Computed values

Crystal, Case, Functional, Remark, (+3/+1) charge transition level above the a-InGaZnO₄ VBM [eV]
interstitial Ga near the a-SiO₂/a-InGaZnO₄ interface (model 2), "0.5 Å into the amorphous InGaZnO4 from interface 2, bonded to 5 O at charge +3, bonded to 1 In + 3 O at charge +1", HISS, one site in one model; the glass itself may hold the carrier; includes a wider rearrangement of the stack; the defect moves or rebonds away from this site; not converged with the cell's size; its depth differs with its charge; the same calculation in HSE06 missed its lab check, 3.40